Simulation summary

We ran HSE on Be-site Co (Co_Be) in bromellite (BeO) (sublattice concentration 1/36) and found that its calculated occupied-unoccupied gap is 5.424 eV, its total magnetization of the cell is 3 Bohr magnetons and its largest local magnetic moment (spin contribution) is 2.498 Bohr magnetons. We ran PET-OMat-S (machine-learned potential) on Ti4SnC2Se (P-6m2, hexagonal) and found that its elastic stiffness constant C44 is 106.2 GPa, its Poisson's ratio (Voigt–Reuss–Hill average) is 0.218, its polycrystalline longitudinal elastic wave velocity vl is 6.783 km/s, its transverse acoustic velocity vT in polycrystalline form is 4.073 km/s and its Debye temperature derived from elastic moduli is 552.5 K. When the (1 1 0) surface plane of SrAuAg (Pnma, orthorhombic) (7.9 Å thick layer) is calculated with optB88-vdW (remark: doubtful: it includes the strain energy of another functional's geometry), the specific surface energy is 1.10 J m-2. When W substituting for Nb in NbCoAl (I4mm) (1 in 9) is calculated with PET-OMat-S (machine-learned potential), the ΔE_sub is 0.39 eV. We ran OFR2 on Ni2CuAl5 (R3m) and found that its D(E) averaged from about 0.2 eV below to about 0.2 eV above EF is 0.419 states/eV per atom. We ran MN12-SX on RbC3O3 (C2/m, monoclinic) and found that its calculated largest gap near EF is 2.303 eV and its calculated occupied-unoccupied gap is 1.526 eV. We ran MVS on Au3In3Sn (R-3, rhombohedral) and found that its D(E) averaged from about 0.4 eV below to about 0.4 eV above EF is 0.376 states/eV per atom. When Ti3GeO8 (P-4m2) is calculated with r²SCAN, the unit-cell edge length a is 3.736 Å and the lattice parameter c is 9.635 Å. When the (0001) surface plane of Fe4Co (P-3m1, trigonal) (19.2 Å thick layer) is calculated with HSE, the D(E) averaged from about 0.2 eV below to about 0.2 eV above EF is 0.845 states/eV per atom. We ran MACE-MPA-0 (machine-learned potential) on Sr3Al2O6 (I4/mmm) and found that its compression modulus is 120 GPa. When Hf2Te3SCl4 (Cm, monoclinic) is calculated with rev-vdW-DF2, the V/N is 26.6 A^3/atom. We ran r²SCAN on Br-site Se (Se_Br) in vacancy-ordered double perovskite K2RuBr6 (sublattice concentration 1/24) (remark: doubtful: the cells may be in different spin or electronic states, so their differences needn't come from the stated change) and found that its D(E) averaged from about 0.4 eV below to about 0.4 eV above EF is 0.291 states/eV per atom. We ran r²SCAN on the (1 0 0) surface plane of Y2Zn2Al (P4/mbm, tetragonal) (13.8 Å thick layer) and found that its specific surface energy is 1.30 J m-2. We ran r2SCAN+SOC on Al-site Ga (Ga_Al) in CrCuAl (P4/nmm, tetragonal) (sublattice concentration 1/8) and found that its D(E) averaged from about 0.4 eV below to about 0.4 eV above EF is 0.406 states/eV per atom. We ran r²SCAN on LaRhPdIn2 (P4/nmm) and found that its formation energy per atom is -0.71 eV/atom. We ran GGA-PBEsol on MoNiAu2 (P4mm) and found that its elastic stiffness constant C13 is 171.0 GPa, its elastic stiffness constant C33 is 253.0 GPa, its elastic stiffness constant C44 is 64.89 GPa, its Poisson's ratio (Voigt–Reuss–Hill average) is 0.367, its polycrystalline longitudinal elastic wave velocity vl is 4.354 km/s and its transverse acoustic velocity vT in polycrystalline form is 1.994 km/s. We ran HISS on the (0001) surface plane of Co2Sn3 (P6_3/mmc, hexagonal) (12.6 Å thick layer) (remark: doubtful: it includes the strain energy of another functional's geometry) and found that its specific surface energy is 0.98 J m-2. We ran PBEsol+D3(BJ) on O-site F (F_O) in CdGeTeO6 (P312, trigonal) (sublattice concentration 1/18) (remark: doubtful: it includes the strain energy of another functional's geometry) and found that its ΔE_sub is 0.19 eV. We ran r2SCAN+SOC on In-site Nb (Nb_In) in φ-AgIn2 (I4/mcm, tetragonal) (sublattice concentration 1/16) (remark: doubtful: it includes the strain energy of another functional's geometry) and found that its ΔE_sub is 1.59 eV. We ran MACE-MPA-0 (machine-learned potential) on ordered Cs0.25Rb0.75AuO (Imm2, orthorhombic) and found that its transverse acoustic velocity vT in polycrystalline form is 1.246 km/s and its Debye temperature derived from elastic moduli is 140.0 K. When the (1 1 0) surface plane of Ti6C5 (C2/m, monoclinic) (8.7 Å thick layer) is calculated with HSE (remark: doubtful: it includes the strain energy of another functional's geometry), the specific surface energy is 3.00 J m-2. We ran vdW-DF2 on the (1 0 0) surface plane of MnNi3 (I4/mmm, tetragonal) (7.0 Å thick layer) (remark: not the ground state; doubtful: it includes the strain energy of another functional's geometry) and found that its specific surface energy is 1.74 J m-2. We ran GGA-PBEsol on a neutral Se vacancy in Rb3TaS2Se2 (Fmm2) (32-atom cell) and found that its calculated largest gap near EF is 1.908 eV and its calculated occupied-unoccupied gap is 0.581 eV. When Ge-site C (C_Ge) in ordered Sn0.125Ge0.125Si0.75 (Pmm2, orthorhombic) (sublattice concentration 1/4) is calculated with BEEF-vdW, the ΔE_sub is 1.64 eV. When the (0 1 0) surface plane of VMoAs4 (Cm, monoclinic) (6.5 Å thick layer) is calculated with GGA-PBEsol, the D(E) averaged from about 0.2 eV below to about 0.2 eV above EF is 0.470 states/eV per atom. We ran GGA-PBEsol on the (0 1 0) surface plane of Sc2Te3 (Immm, orthorhombic) (11.5 Å thick layer) and found that its electron affinity is 4.68 eV. When a neutral Hg vacancy (next to 1 Se and 3 Te) in Hg2ZnSeTe2 (P3m1) (24-atom cell, from the pure elements) is calculated with SevenNet-l3i5 (machine-learned potential), the defect formation energy is 0.62 eV. We ran r2SCAN+rVV10 on the (11-20) surface plane of Co6PdNi (P3m1, trigonal) (3.8 Å thick layer) and found that its D(E) averaged from about 0.2 eV below to about 0.2 eV above EF is 0.830 states/eV per atom, its spin polarization around the Fermi energy is -72.17 % and its largest local magnetic moment (spin contribution) is 2.218 Bohr magnetons. We ran SCAN on a neutral vacancy on the O sublattice (V_O) (4-fold site) in CaMgTi2O6 (R3, rhombohedral) (40-atom supercell, elemental reference states) (remark: doubtful: it includes the strain energy of another functional's geometry) and found that its defect formation energy is 6.17 eV. We ran optB88-vdW on a neutral H interstitial in Sr6AgIn (C2/m) (32-atom cell) and found that its D(E) averaged from about 0.4 eV below to about 0.4 eV above EF is 0.928 states/eV per atom. We ran HSEsol on the (10-10) surface plane of hexagonal Ti3Sn (15.2 Å thick layer) and found that its D(E) averaged from about 0.2 eV below to about 0.2 eV above EF is 0.809 states/eV per atom. When W-site Y (Y_W) in 2H-WTe2 (sublattice concentration 1/8) is calculated with r2SCAN+rVV10, the unit-cell edge length a is 3.602 Å, the lattice parameter c is 14.21 Å, the mean dopant-site bond length (CN = 6) is 2.918 Å and the change in cell volume per atom is 3.637 %.